DFT results

Li2SnN2 (11-20) surface (space group P-3m1, trigonal), 8.1 Å film
functional: MACE-MPA-0 (machine-learned potential)
surface energy σ: 1.2 J/m²